rev-vdW-DF2 run on Rh(CH2CHCH2)3 on N-precovered Rh(111) (3.8 N/nm²), supercell area of 1.57 nm² finished: minimum bond length from adsorbed-species carbon to surface rhodium = 2.15 Å, max. Rh-C bond length (adsorbate) = 2.45 Å, longest C–C bond in the adsorbed species = 1.46 Å